Computed values

1. HfZrO4 in Pc, W on Hf's site next to interstitial O, polar orthorhombic phase, Hf and Zr in alternate (001) planes, charge +2, on the O site with 2 Zr at 2.04 to 2.16 Å and 1 Hf at 2.13 Å, atom: W with 7 O at 1.86 to 2.14 Å, part of the defect: HSE06 ΔSCF on r2SCAN geometries (remark: such values missed their lab check, which had only other elements) core-level W 4f binding-energy shift (relative to W on Hf's site at charge +2) -0.08 eV
2. 2H-WS<sub>2</sub> in P6<sub>3</sub>/mmc, Mo<sub>W</sub>, 2H polytype, at the measured lattice, charge 0, atom: W with 6 S at 2.40 Å, 3.2 Å from the defect: r2SCAN ΔSCF (remark: such values missed their lab check, which had only other elements) core-level W 4f binding-energy shift (relative to the perfect crystal) 0.01 eV, initial-state part of the W 4f shift (relative to the perfect crystal) 0.01 eV, final-state (screening) part of the W 4f shift (relative to the perfect crystal) 0.00 eV
3. 2H-WSe2 in P63/mmc, interstitial H, 2H polytype, at the measured lattice, charge +1, atom: W with 1 H at 1.91 Å and 6 Se at 2.52 to 2.55 Å, 1.9 Å from the defect: PBEsol ΔSCF on r2SCAN geometries (remark: such values missed their lab check, which had only other elements) core-level W 4f binding-energy shift (relative to the perfect crystal) 0.67 eV
4. non-crystalline HfO<sub>2</sub> on top of a single WSe<sub>2</sub> monolayer, W atom (bonded to 5 Se at 2.49 to 2.53 Å and 2 W at 3.09 to 3.11 Å; 2.5 Å from the defect's centre; 3.1 Å into the monolayer WSe2 from the interface) at a Se vacancy (charge 0; 1.6 Å into the monolayer WSe2 from the interface) in a stack: r2SCAN ΔSCF on HSE06+D3(BJ) geometries (remark: atoms' shifts narrowly missed their lab check; one small model of the interface) core-level W 4f binding-energy shift (relative to the same atom without the defect) -0.01 eV
5. m-HfO<sub>2</sub>(010) between two W(110) contacts (5.6 extra O/nm²), W atom (bonded to 1 N at 1.97 Å, 1 O at 2.09 Å and 8 W at 2.75 to 3.29 Å; bonded to the added N; in the electrode's outer plane) at interstitial N (1.7 Å into the monoclinic HfO2(010) from the electrode's outer plane) in a stack: LAK ΔSCF on r2SCAN geometries (remark: atoms' shifts narrowly missed their lab check; one small model of the interface; atoms move off their sites) core-level W 4f binding-energy shift (relative to the same atom without the defect) 0.44 eV
6. monoclinic HfO2 in P21/c, W on Hf's site next to a vacancy of Hf, charge -2, atom: W with 7 O at 1.77 to 2.29 Å, part of the defect: r2SCAN ΔSCF (remark: such values missed their lab check, which had only other elements) core-level W 4f binding-energy shift (relative to W on Hf's site at charge +2) -1.10 eV, initial-state part of the W 4f shift (relative to W on Hf's site at charge +2) -1.23 eV, final-state (screening) part of the W 4f shift (relative to W on Hf's site at charge +2) 0.13 eV
7. non-crystalline Al<sub>2</sub>O<sub>3</sub> on top of a single WSe<sub>2</sub> monolayer, W atom (bonded to 6 Se at 2.52 to 2.53 Å; 3.2 Å into the monolayer WSe2 from the interface) in a stack: r2SCAN ΔSCF on HSE06+D3(BJ) geometries (remark: atoms' shifts narrowly missed their lab check; one small model of the interface) core-level W 4f binding-energy shift (relative to the mean line inside the monolayer WSe2) 0.01 eV
8. amorphous Al<sub>2</sub>O<sub>3</sub> sandwiched between W(110) electrodes with 6.2 additional O atoms/nm², W atom (bonded to 1 O at 2.04 Å and 10 W at 2.62 to 3.27 Å; bonded to the added O; 2.2 Å into the electrode from the electrode's outer plane) at interstitial O (3.3 Å into the electrode from the electrode's outer plane) in a stack: PBEsol ΔSCF on r2SCAN geometries (remark: atoms' shifts narrowly missed their lab check; one small model of the interface; the stack has a lower, rebuilt form) core-level W 4f binding-energy shift (relative to the same atom without the defect) 0.16 eV, initial-state part of the W 4f shift (relative to the same atom without the defect) 0.24 eV, final-state (screening) part of the W 4f shift (relative to the same atom without the defect) -0.08 eV